Calculated properties

Compound & Space group & Case & Functional & Mean atomic volume [Å³ per atom] \\
\hline
zinc silicon nitride & P3m1 & uniaxially strained by -0.75% along [11$\bar{2}$0] & MACE-MPA-0 (machine-learned potential) & 10.8 \\